DFT results

compound, space group, method, L* value, CIE a*, b*, colour coordinate C* (CIELAB)
MgPd4Al3, P4/mmm, r²SCAN, 82, 9, 45, 46